Computed values

1. NiAuGa₄ [P4/mmm]: r²SCAN G-modulus 37 GPa, Young's modulus (Y) 99 GPa
2. Cs₆Li₅AlAs₂Te₂S₂ [Pccm]: r²SCAN+rVV10 G-modulus 13 GPa, Young's modulus (Y) 32 GPa